Boltzmann equation in the hybrid HSE06 gives holmium(III) telluride (space group Fddd, no. 70) a fractional contribution of the wave-like channel to κ<sub>ph</sub> at room temperature (BTE, HSE06 force constants) of 7.15 %, a lattice thermal conductivity anisotropy κ<sub>max</sub>/κ<sub>min</sub> at room temperature (HSE06) of 1.14, a smallest eigenvalue of the HSE06 κ<sub>l</sub> tensor at room temperature of 1.97 W/(m·K), a HSE06 average phonon linewidth-to-frequency ratio at room temperature of 1.2 % and a mean phonon thermal conductivity at room temperature from Boltzmann transport with the HSE06 hybrid functional of 2.09 W/(m·K).